r2SCAN run on V₆FeCo (space group Pm-3) finished: optical dielectric constant (real part, 633 nm) = -12, imaginary part of the relative permittivity at 633 nm = 40
r2SCAN run on Ba2AuZn2 (space group C2/m) finished: optical dielectric constant (real part, 633 nm) = -9.6, imaginary part of the relative permittivity at 633 nm = 9.5
r2SCAN run on Mg₃Pd₃Ga₈ (space group Immm) finished: optical dielectric constant (real part, 633 nm) = -6.1, imaginary part of the relative permittivity at 633 nm = 28
r2SCAN run on MgHf2Zn3 (space group P4/mmm) finished: optical dielectric constant (real part, 633 nm) = -0.91, imaginary part of the relative permittivity at 633 nm = 17